[HSE06] wurtzite gallium(III) nitride (P6_3mc, no. 186), C-for-Ga substitution next to an In-for-Ga substitution (C_Ga–In_Ga): binding energy (Fermi energy at the valence band edge, positive means attraction) = 0.47 eV, binding energy (Fermi energy at mid-gap, positive means attraction) = 0.20 eV, binding energy (Fermi energy at the conduction band edge, positive means attraction) = 0.40 eV, binding energy (neutral defects, positive means attraction) = 0.40 eV
[PBE0] m-hafnium dioxide, Ti-for-Hf substitution next to the O vacancy (Ti_Hf–V_O): binding energy (Ti_Hf^× + V_O^•• -> (Ti_Hf–V_O)^••, positive means attraction) = 0.51 eV, binding energy (Ti_Hf^× + V_O^• -> (Ti_Hf–V_O)^•, positive means attraction) = 1.06 eV, binding energy (Ti_Hf′ + V_O^• -> (Ti_Hf–V_O)^×, positive means attraction) = 0.63 eV, binding energy (Ti_Hf′ + V_O^× -> (Ti_Hf–V_O)′, positive means attraction) = 0.17 eV, binding energy (Ti_Hf′′ + V_O^× -> (Ti_Hf–V_O)′′, positive means attraction) = 0.28 eV
[HSE06] beta-carborundum, Al-for-Si substitution next to an Al-for-Si substitution (Al_Si–Al_Si): binding energy (Fermi energy at mid-gap, positive means attraction) = -0.47 eV, binding energy (Fermi energy at the conduction band edge, positive means attraction) = -0.47 eV
[r2SCAN] monoclinic ZrO2 (P21/c), Ge on Zr's site next to Sr on Zr's site: binding energy (Ge_Zr^× + Sr_Zr′′ -> (Ge_Zr–Sr_Zr)′′, positive means attraction) = 0.64 eV, binding energy (Ge_Zr′′ + Sr_Zr′′ -> (Ge_Zr–Sr_Zr)′′′′, positive means attraction) = -0.41 eV
[HSE06] α-quartz GeO2 (P3121), Al on Ge's site next to Si on Ge's site: binding energy (Fermi level at the host's own trapped hole's level, positive means attraction) = 0.00 eV, binding energy (Fermi energy at mid-gap, positive means attraction) = 0.02 eV, binding energy (Fermi energy at the conduction band edge, positive means attraction) = 0.02 eV, binding energy (neutral defects, positive means attraction) = 0.07 eV
[r2SCAN] hafnium zirconate (Pc, no. 7), Ga-for-Hf substitution next to a Mg-for-Hf substitution (Ga_Hf–Mg_Hf), compositionally ordered alloy (remark: the host may rearrange around Ga_Hf–Mg_Hf(-1); the host may rearrange around Mg_Hf(0)): binding energy (Ga_Hf′ + Mg_Hf^× -> (Ga_Hf–Mg_Hf)′, positive means attraction) = 0.68 eV
[PBE0] α-aluminium oxide (R-3c, no. 167), C-for-Al substitution next to a La-for-Al substitution (C_Al–La_Al): binding energy (C_Al^• + La_Al^• -> (C_Al–La_Al)^••, positive means attraction) = 1.08 eV, binding energy (C_Al^• + La_Al^× -> (C_Al–La_Al)^•, positive means attraction) = 0.74 eV, binding energy (C_Al^× + La_Al^× -> (C_Al–La_Al)^×, positive means attraction) = 0.98 eV, binding energy (C_Al′ + La_Al^× -> (C_Al–La_Al)′, positive means attraction) = 0.89 eV
[r2SCAN] beta-gallia (C2/m, no. 12), S-for-O substitution next to a Zr-for-Ga substitution (S_O–Zr_Ga): binding energy (S_O^•• + Zr_Ga^• -> (S_O–Zr_Ga)^•••, positive means attraction) = -1.03 eV, binding energy (S_O^× + Zr_Ga^• -> (S_O–Zr_Ga)^•, positive means attraction) = -0.56 eV
[HSE06] quartz (silicon dioxide) (P3_221, no. 154), Ga-for-Si substitution next to a S-for-O substitution (Ga_Si–S_O) (remark: Ga_Si–S_O(+3) has rearranged away from the named sites; Ga_Si–S_O(+3) may not be converged; S_O(+2) may not be converged; the host may rearrange around S_O(+2)): binding energy (Fermi energy at the valence band edge, positive means attraction) = 4.65 eV
[HSE06] wurtzite AlN (P63mc), B on Al's site next to S on N's site: binding energy (B_Al^× + S_N^• -> (B_Al–S_N)^•, positive means attraction) = 1.10 eV, binding energy (B_Al^× + S_N^× + e⁻ -> (B_Al–S_N)′, positive means attraction) = 1.74 eV
[PBE0] beta-trisilicon tetranitride, P-for-Si substitution next to a Ti-for-Si substitution (P_Si–Ti_Si) (remark: some electrons of P_Si–Ti_Si(-3) may be the host's own): binding energy (P_Si′′ + Ti_Si′ -> (P_Si–Ti_Si)′′′, positive means attraction) = -0.01 eV
[r2SCAN] cubic Y2O3 (Ia-3), F on O's site next to Hf on Y's site: binding energy (F_O^• + Hf_Y^• -> (F_O–Hf_Y)^••, positive means attraction) = -0.40 eV, binding energy (F_O′ + Hf_Y^• -> (F_O–Hf_Y)^×, positive means attraction) = 0.43 eV, binding energy (F_O′ + Hf_Y^× -> (F_O–Hf_Y)′, positive means attraction) = 0.22 eV, binding energy (F_O′ + Hf_Y′ -> (F_O–Hf_Y)′′, positive means attraction) = 0.23 eV